At the DFT-PBEsol level, PbGe₂SSeTe in I4mm, no. 107 (at the lattice parameters of Sn₂PbSSeTe) shows a lowest ω_opt(Γ) (< 0 if imaginary) of -108.4 cm⁻¹.
According to GAM, LuAlBr6 in C2 has a directionally averaged hole effective mass (harmonic mean) of 1.415 m0.
At the SOGGA level, Cd₂Ba₂O₂SeTe in P3m1, no. 156 (at the lattice parameters of Ba₂Zn₂O₂SeTe) shows a theoretical energy gap of 0.92 eV.
At the DFT (r2SCAN) level, InGa6P7 in Imm2 shows a formation energy per atom of -0.49 eV/atom.
At the DFT (LDA) level, Pb5Si3 in Amm2 shows a formation energy per atom of 0.34 eV/atom.
At the DFT (r2SCAN) level, ilmenite-type calcium metaplumbate shows a theoretical minimum direct band gap of 2.221 eV.
According to hybrid DFT (HSE06), ZnHg₃STe₃ in R3m, no. 160 (+2.4% (11-20) biaxial strain, out-of-plane dimension fixed) has a theoretical energy gap of 0.37 eV.
According to HSE06+D3, CdPSeTe₂ in C2/m, no. 12 has a theoretical energy gap of 1.63 eV.
At the r²SCAN+rVV10 level, NiHfSi₄ in R-3m, no. 166 shows a volume of 15.3 Å3/atom.
According to CAM-B3LYP, ordered HgS₀.₁₂₅Se₀.₈₇₅ in P3m1, no. 156 has a theoretical minimum direct band gap of 2.048 eV.
According to DFT (r2SCAN), ZnAgAsO₄ in I-4, no. 82 has an εs of 7.7.
At the hybrid DFT (HSE06) level, CuNa₅SbAs in R3m, no. 160 shows a lowest ω_opt(Γ) (< 0 if imaginary) of 44.24 cm⁻¹.